DFT results

silica in C222_1, no. 20 by r2SCAN meta-GGA => electron density of states mass 0.55 m_e, effective density of conduction states at 300 K 1e+19 per cm³, distance to the next conduction band 2.21 eV, hole mass 2.8 m_e, hole density of states mass 6.9 m_e, effective density of valence states at 300 K 4.5e+20 per cm³
Rb1 S1 Se2 Sn1 in P-1, no. 2 by r2SCAN+rVV10 => electron density of states mass 0.67 m_e, effective density of conduction states at 300 K 1.4e+19 per cm³, distance to the next conduction band 0.90 eV, hole mass 1.4 m_e, hole density of states mass 1.9 m_e, effective density of valence states at 300 K 6.4e+19 per cm³
Al2 Ca1 S2 Se2 in Cccm, no. 66 by r2SCAN meta-GGA => electron density of states mass 1.2 m_e, effective density of conduction states at 300 K 3.3e+19 per cm³, distance to the next conduction band 0.17 eV, hole mass 0.79 m_e, hole density of states mass 1.6 m_e, effective density of valence states at 300 K 5e+19 per cm³
Au1 Bi1 Rb2 in Cmcm, no. 63 by r2SCAN+rVV10 => electron density of states mass 0.25 m_e, effective density of conduction states at 300 K 3.2e+18 per cm³, distance to the next conduction band 0.12 eV, hole mass 2.0 m_e, hole density of states mass 3.3 m_e, effective density of valence states at 300 K 1.5e+20 per cm³
C10H10N4O2 in C2/c, no. 15 by r2SCAN+rVV10 => electron density of states mass 11 m_e, effective density of conduction states at 300 K 9.4e+20 per cm³, distance to the next conduction band 0.00 eV, hole mass 31 m_e, hole density of states mass 21 m_e, effective density of valence states at 300 K 2.4e+21 per cm³
C14H21NO in P2_1, no. 4 by r2SCAN+rVV10 => electron density of states mass 23 m_e, effective density of conduction states at 300 K 2.7e+21 per cm³, distance to the next conduction band 0.00 eV, hole mass 24 m_e, hole density of states mass 17 m_e, effective density of valence states at 300 K 1.8e+21 per cm³
Fr1 S8 Sc5 in C2/m, no. 12 by r2SCAN meta-GGA => electron density of states mass 2.5 m_e, effective density of conduction states at 300 K 9.8e+19 per cm³, distance to the next conduction band 0.29 eV, hole mass 0.78 m_e, hole density of states mass 1.4 m_e, effective density of valence states at 300 K 4e+19 per cm³
Cr1 H8 La1 Mg2 in P-3m1, no. 164 by r2SCAN meta-GGA => electron density of states mass 1.3 m_e, effective density of conduction states at 300 K 3.9e+19 per cm³, distance to the next conduction band of its spin 0.43 eV, hole mass 2.2 m_e, hole density of states mass 5.9 m_e, effective density of valence states at 300 K 3.6e+20 per cm³
Fr2 I6 Rb1 Sc1 in Fm-3m, no. 225 by r2SCAN+rVV10 => electron density of states mass 6.5 m_e, effective density of conduction states at 300 K 4.2e+20 per cm³, distance to the next conduction band 0.00 eV, hole mass 1.7 m_e, hole density of states mass 6.5 m_e, effective density of valence states at 300 K 4.1e+20 per cm³
Sr3CaSe4 in P4/mmm by r2SCAN+rVV10 => electron density of states mass 0.92 m_e, effective density of conduction states at 300 K 2.2e+19 per cm³, distance to the next conduction band 0.00 eV, hole mass 0.82 m_e, hole density of states mass 1.6 m_e, effective density of valence states at 300 K 5.1e+19 per cm³
Cs1 S1 Se1 in P-1, no. 2 by r2SCAN+rVV10 => electron density of states mass 3.0 m_e, effective density of conduction states at 300 K 1.3e+20 per cm³, distance to the next conduction band 1.11 eV, hole mass 2.0 m_e, hole density of states mass 3.1 m_e, effective density of valence states at 300 K 1.4e+20 per cm³
KMn(CN)3 in P21/c by r2SCAN meta-GGA => electron density of states mass 2.0 m_e, effective density of conduction states at 300 K 7.1e+19 per cm³, distance to the next conduction band of its spin 0.00 eV, distance to the conduction bottom of the other spin 2.25 eV, hole mass 2.0 m_e, hole density of states mass 1.2 m_e
spinel ZnSc2Se4 by r2SCAN meta-GGA => electron density of states mass 0.24 m_e, effective density of conduction states at 300 K 3e+18 per cm³, distance to the next conduction band 0.94 eV, hole mass 0.64 m_e, hole density of states mass 1.5 m_e, effective density of valence states at 300 K 4.4e+19 per cm³
Al4CON2 in I-42m by r2SCAN meta-GGA => electron density of states mass 0.41 m_e, effective density of conduction states at 300 K 6.6e+18 per cm³, distance to the next conduction band 0.61 eV, hole mass 1.0 m_e, hole density of states mass 2.4 m_e, effective density of valence states at 300 K 9.1e+19 per cm³
Cu1 Lu2 Rb1 S3 Se1 in Cmcm, no. 63 by r2SCAN meta-GGA => electron density of states mass 1.0 m_e, effective density of conduction states at 300 K 2.7e+19 per cm³, distance to the next conduction band 0.00 eV, hole mass 0.83 m_e, hole density of states mass 1.2 m_e, effective density of valence states at 300 K 3.3e+19 per cm³
As2 Cs1 Pa1 in R-3m, no. 166 by r2SCAN+rVV10 => electron density of states mass 12 m_e, effective density of conduction states at 300 K 1e+21 per cm³, distance to the next conduction band 0.10 eV, hole mass 1.3 m_e, hole density of states mass 7.8 m_e, effective density of valence states at 300 K 5.4e+20 per cm³